Calculated properties

rev-vdW-DF2//r2SCAN+rVV10 gives the reaction [C5H7O2]* + Hf(MeCp)2Me(OMe) → Me* + [C5H7O2]Hf(MeCp)2(OMe) (Hf(MeCp)2Me(OMe) = methoxo(methyl)bis(methylcyclopentadienyl)hafnium) at a full inhibitor layer of acetylacetone (enol) (bound by Hacac + NH2* → C5H7O2* + NH3; 3.4 per nm²), less one molecule per cell, on amorphous Si3N4 film surface with NH2 and NH site densities of 4.3 and 4.3 nm⁻², respectively (1.16 nm² cell) (remark: not checked against measurements; a higher saddle may lie on the way; an unconfirmed saddle; its edge-sharing tetrahedra may be unusually reactive; one patch of a glass that a learned potential made; the slab has a lower form) an ETS relative to the separated reactants of 2.62 eV and a barrier height measured from the adsorbed state of 3.42 eV.

r2SCAN+rVV10 predicts that the reaction O-H* + Ru(EtCp)2 → O-Ru(EtCp)* + EtCpH (Ru(EtCp)2 = bis(ethylcyclopentadienyl)ruthenium) at a full inhibitor layer of (diethylamino)trimethylsilane (bound by SiMe3(NEt2) + H* → SiC3H9* + C4H11N; 2.8 per nm²) on amorphous SiO2 film surface with an areal OH density of 4.1/nm² (1.45 nm² cell) (remark: not checked against measurements; from a constrained structure, not a true saddle; one patch of a glass that a learned potential made; the slab has a lower form) has an ETS relative to the separated reactants of 4.93 eV and a barrier height measured from the adsorbed state of 5.54 eV.

rev-vdW-DF2//r2SCAN+rVV10 gives the reaction [C6H6N]* + Ru(tmm)(CO)3 → [C6H6N]Ru(tmm)(CO)2* + CO (Ru(tmm)(CO)3 = tricarbonyl(trimethylenemethane)ruthenium) at a full inhibitor layer of aniline (bound by aniline + OH* → C6H6N* + H2O; 4.2 per nm²), less one molecule per cell, on amorphous HfO2 film surface with an areal OH density of 6.7/nm² (1.19 nm² cell) (remark: not checked against measurements; from a constrained structure, not a true saddle; one patch of a glass that a learned potential made) an ETS relative to the separated reactants of 2.07 eV and a barrier height measured from the adsorbed state of 2.38 eV.

r2SCAN+rVV10 gives the reaction Mo(C6H6)2 → Mo(C6H6)* + C6H6 at a full inhibitor layer of bis(dimethylamino)dimethylsilane (bound by SiMe2(NMe2)2 + H* → SiC4H12N* + C2H7N; 1.8 per nm²) on amorphous Al2O3 film surface with an areal OH density of 7.2/nm² (1.11 nm² cell) (remark: not checked against measurements; a structure isn't fully relaxed; from a constrained structure, not a true saddle; one patch of a glass that a learned potential made; the slab has a lower form) an ETS relative to the separated reactants of 1.06 eV and a transition-state energy difference between the inhibited and uninhibited surfaces (inhibited − uninhibited, each at its best site) of 0.15 eV.

rev-vdW-DF2//r2SCAN+rVV10 gives the reaction HfCp(NMe2)3 → C11H22HfN3* + H* (by C-H scission; HfCp(NMe2)3 = (cyclopentadienyl)tris(dimethylamido)hafnium) at a full inhibitor layer of (dimethylamino)trimethylsilane (bound by SiMe3(NMe2) → SiC5H14N* + ½ H2; 1.9 per nm²), less one molecule per cell, on Ru(0001) (clean surface) (1.57 nm² cell) (remark: not checked against measurements) an ETS relative to the separated reactants of -1.26 eV, a barrier height measured from the adsorbed state of 0.41 eV, a transition-state energy difference between the inhibited and uninhibited surfaces (inhibited − uninhibited, each at its best site) of 1.08 eV and an adsorbed-product state energy with respect to the isolated reactants of -2.13 eV.

rev-vdW-DF2//r2SCAN+rVV10 predicts that the reaction AlMe2(OiPr) → AlC4H10O* + CH3* (AlMe2(OiPr) = isopropoxodimethylaluminium) at a full inhibitor layer of butanethiol (bound by BuSH → C4H9* + S* + ½ H2; 2.7 per nm²), less one molecule per cell, on W(110) (clean surface) (1.48 nm² cell) (remark: not checked against measurements) has an ETS relative to the separated reactants of -1.83 eV, a barrier height measured from the adsorbed state of 0.23 eV, a transition-state energy difference between the inhibited and uninhibited surfaces (inhibited − uninhibited, each at its best site) of 0.72 eV and an adsorbed-product state energy with respect to the isolated reactants of -2.11 eV.

r2SCAN+rVV10 predicts that the reaction HfCl4 → HfCl3* + Cl* at a full inhibitor layer of ethanol (bound by EtOH → C2H5O* + ½ H2; 4.7 per nm²) on Cu(111) (clean surface) (1.48 nm² cell) (remark: not checked against measurements; includes a rearrangement of the surface; the inhibitors move aside, over an unknown barrier; the top may be a constrained point on the way into the layer) has an ETS relative to the separated reactants of -0.08 eV and a transition-state energy difference between the inhibited and uninhibited surfaces (inhibited − uninhibited, each at its best site) of 1.03 eV.